Calculated properties

[scalar-relativistic r2SCAN] Mn–Ru pair (neutral atoms, isolated), lowest electronic state found, positive if the Ru end is positive: dipole moment (2 Å apart) = -0.11 D
[ωB97M-V without VV10//ωB97X-D3(BJ)] gaseous Cu(acac)(PF3), name: (acetylacetonato)(trifluorophosphine)copper: dipole moment = 0.97 D
[ωB97M-V without VV10//ωB97X-D3(BJ)] gaseous GaH2(NH3), name: amminedihydridogallium: dipole moment = 4.82 D
[ωB97M-V without VV10//ωB97X-D3(BJ)] gaseous NbO, name: niobium monoxide: dipole moment = 3.70 D
[ωB97M-V without VV10//ωB97X-D3(BJ)] gaseous HfCp(OH)3, name: (cyclopentadienyl)trihydroxohafnium: dipole moment = 2.32 D
[ωB97M-V without VV10//ωB97X-D3(BJ)] gaseous ReOF, name: fluorooxorhenium: dipole moment = 1.20 D
[rev-vdW-DF2] gaseous Ru(C5Me5)(S2CNMe2)(CO), from the crystal with space group P-1, 4 formula units per primitive cell: dipole moment = 4.20 D, mean Ru-C bond length = 2.165 Å, mean Ru-S bond length = 2.400 Å
[PBE0-D3(BJ)] gaseous PMe2Cl: dipole moment = 2.41 D, HOMO energy = -6.94 eV, calculated HOMO-LUMO gap = 6.47 eV, zero-point energy = 201.5 kJ/mol, standard entropy at 298 K = 323 J/(mol K), harmonic wavenumber of the strongest infrared band = 488 cm-1
[PBE0-D3(BJ)] gaseous Zn(CH2Ph)Cl: dipole moment = 2.36 D, HOMO energy = -6.72 eV, calculated HOMO-LUMO gap = 5.77 eV, zero-point energy = 313.9 kJ/mol, standard entropy at 298 K = 400 J/(mol K), harmonic wavenumber of the strongest infrared band = 486 cm-1
[scalar-relativistic r2SCAN] Ca–Zn pair (neutral atoms, isolated), lowest electronic state found, positive if the Zn end is positive: dipole moment (3 Å apart) = 0.44 D, dipole moment (3.25 Å apart) = 0.17 D
[PBE0-D3(BJ)] gaseous InF3(SMe2): dipole moment = 6.47 D, HOMO energy = -8.76 eV, calculated HOMO-LUMO gap = 6.94 eV, zero-point energy = 217.6 kJ/mol, standard entropy at 298 K = 452 J/(mol K), harmonic wavenumber of the strongest infrared band = 602 cm-1
[PBE0-D3(BJ)] gaseous [WOCl4]2: dipole moment = 0.01 D, HOMO energy = -9.07 eV, calculated HOMO-LUMO gap = 4.07 eV, zero-point energy = 49.1 kJ/mol, standard entropy at 298 K = 588 J/(mol K), harmonic wavenumber of the strongest infrared band = 1091 cm-1
[PBE0-D3(BJ)] gaseous Ca(MeCp)2: dipole moment = 0.82 D, HOMO energy = -6.01 eV, calculated HOMO-LUMO gap = 5.32 eV, zero-point energy = 581.5 kJ/mol, standard entropy at 298 K = 481 J/(mol K), harmonic wavenumber of the strongest infrared band = 769 cm-1
[scalar-relativistic r2SCAN] C–Ar pair (neutral atoms, isolated), lowest electronic state found, positive if the Ar end is positive: dipole moment (0.8 Å apart) = 1.93 D, dipole moment (0.9 Å apart) = 2.50 D, dipole moment (1 Å apart) = 3.08 D, dipole moment (1.1 Å apart) = 3.57 D, dipole moment (1.2 Å apart) = 3.90 D, dipole moment (1.3 Å apart) = 4.04 D
[ωB97M-V without VV10//ωB97X-D3(BJ)] gaseous Zr(OH)3, name: trihydroxozirconium: dipole moment = 0.00 D
[PBE0-D3(BJ)] gaseous VCl3(hmds), hmds: bis(trimethylsilyl)amido: dipole moment = 4.68 D, HOMO energy = -7.24 eV, calculated HOMO-LUMO gap = 3.65 eV, zero-point energy = 614.6 kJ/mol, standard entropy at 298 K = 654 J/(mol K), harmonic wavenumber of the strongest infrared band = 910 cm-1
[scalar-relativistic r2SCAN] F–Se pair (neutral atoms, isolated), lowest electronic state found, positive if the Se end is positive: dipole moment (0.15 Å apart) = -0.03 D, dipole moment (0.2 Å apart) = -0.37 D, dipole moment (0.25 Å apart) = -4.55 D, dipole moment (0.3 Å apart) = -3.01 D, dipole moment (0.35 Å apart) = -1.77 D, dipole moment (0.4 Å apart) = -0.44 D
[ωB97M-V without VV10//ωB97X-D3(BJ)] gaseous SiF3(SMe), name: trifluoro(methanethiolato)silane: dipole moment = 2.47 D
[ωB97M-V without VV10//ωB97X-D3(BJ)] gaseous n-C3F7, name: heptafluoropropyl radical: dipole moment = 0.47 D
[ωB97M-V without VV10//ωB97X-D3(BJ)] gaseous AlCl2(OSiMe3), name: dichloro(trimethylsiloxo)aluminium: dipole moment = 1.77 D
[ωB97X-D3(BJ)] gaseous Rh(C2H4)(SiH3)2Cp: dipole moment = 3.67 D
[ωB97M-V without VV10//ωB97X-D3(BJ)] gaseous BMe(NMe2)2, name: bis(dimethylamino)(methyl)borane: dipole moment = 0.64 D
[PBE0-D3(BJ)] gaseous Si(NMe2)4: dipole moment = 0.00 D, HOMO energy = -5.83 eV, calculated HOMO-LUMO gap = 5.56 eV, zero-point energy = 872.4 kJ/mol, standard entropy at 298 K = 561 J/(mol K), harmonic wavenumber of the strongest infrared band = 2972 cm-1
[PBE0-D3(BJ)] gaseous Nb(OtBu)5: dipole moment = 0.82 D, HOMO energy = -7.06 eV, calculated HOMO-LUMO gap = 6.26 eV, zero-point energy = 1650.7 kJ/mol, standard entropy at 298 K = 892 J/(mol K), harmonic wavenumber of the strongest infrared band = 1008 cm-1
[ωB97M-V without VV10//ωB97X-D3(BJ)] gaseous InCl2(NH3), name: amminedichloroindium: dipole moment = 5.65 D
[ωB97M-V without VV10//ωB97X-D3(BJ)] gaseous cod, name: 1,5-cyclooctadiene: dipole moment = 0.26 D, mean static electronic polarizability = 14.1 Å³
[ωB97M-V without VV10//ωB97X-D3(BJ)] gaseous Mg(O2CH), name: (formato)magnesium: dipole moment = 0.40 D
[scalar-relativistic r2SCAN] Ba–W pair (neutral atoms, isolated), lowest electronic state found, positive if the W end is positive: dipole moment (0.4 Å apart) = 0.48 D, dipole moment (0.45 Å apart) = -0.40 D, dipole moment (0.5 Å apart) = -0.83 D, dipole moment (0.6 Å apart) = -1.90 D, dipole moment (0.7 Å apart) = -5.81 D, dipole moment (0.8 Å apart) = -6.10 D
[PBE0-D3(BJ)] gaseous Al(CH3)ClF: dipole moment = 2.20 D, HOMO energy = -9.05 eV, calculated HOMO-LUMO gap = 8.13 eV, zero-point energy = 104.2 kJ/mol, standard entropy at 298 K = 331 J/(mol K)
[ωB97M-V without VV10//ωB97X-D3(BJ)] gaseous Ti(NMe2)2, name: bis(dimethylamido)titanium: dipole moment = 1.02 D
[scalar-relativistic r2SCAN] Fe–Ir pair (neutral atoms, isolated), lowest electronic state found, positive if the Ir end is positive: dipole moment (0.7 Å apart) = -0.90 D, dipole moment (0.8 Å apart) = -0.85 D, dipole moment (0.9 Å apart) = -0.79 D, dipole moment (1 Å apart) = -0.63 D, dipole moment (1.1 Å apart) = -0.22 D, dipole moment (1.2 Å apart) = -0.08 D
[PBE0-D3(BJ)] gaseous BiBr3: dipole moment = 3.21 D, HOMO energy = -8.25 eV, calculated HOMO-LUMO gap = 5.63 eV, zero-point energy = 5.3 kJ/mol, standard entropy at 298 K = 376 J/(mol K), harmonic wavenumber of the strongest infrared band = 220 cm-1